Compound; Space group; Theory; Atomic volume [Å³ per atom]
BaSr2Sn3O9; C2; HSE; 13.5
cubic OZn2Zr3; No. 213; r²SCAN; 16.2
monoclinic Cs2Pb2Te3; No. 15; r²SCAN+rVV10; 42.6
hexagonal GdRhTe; No. 186; r²SCAN; 22.4
trigonal BaBr6Pb2; No. 162; r²SCAN+rVV10; 38.8
Sc3Si2; P4/mbm; r²SCAN; 19.4
cubic MoNb3; No. 225; r²SCAN; 17.3
monoclinic P4W; No. 15; r²SCAN; 16.3